MACE-MPA-0 (machine-learned potential) run on Ba2SnPbO6 in P4/mmm, at 2.5 GPa finished: volume = 15.3 Å³ per atom